Compound, Theory, Remark, Minimum activation energy for surface diffusion by hopping [eV], Activation energy for adatom exchange with a surface atom [eV]
isolated W adatom on Ru(0001) whose top layer contains Si at a fraction of 1/4, RPBE, not checked against measurements; the added element's arrangement is assumed, 0.624, 0.553